Crystal  Case  Method  Closest-contact distance between adsorbate O and surface Ru atoms not bonded to each other [angstrom]  Largest Mo-O bond length change, adsorbed minus free molecule [angstrom]  Largest Mo-Cl bond length change, adsorbed minus free molecule [angstrom]
MoO₂Cl₂ on H-precovered Ru(0001) at one monolayer, H in fcc hollows  adsorbed without dissociation, 0.99/nm²  r²SCAN+rVV10  3.33  0.006  0.002